DFT results

According to ensemble Monte Carlo (on r2SCAN's valleys corrected by HSE06), Be2PN3 (Cmc21, orthorhombic) (bands: hse06, direction: fastest, kelvin: 300, field: 100, length: 50) has a longitudinal electron mobility (∥ E, Monte Carlo) of 930 cm2/V·s.
According to ensemble Monte Carlo (on r2SCAN's valleys corrected by HSE06), BeGeN2 (Pmc21, orthorhombic) (bands: hse06, direction: fastest, kelvin: 300, field: 100, length: 50) has a longitudinal electron mobility (∥ E, Monte Carlo) of 1100 cm2/V·s.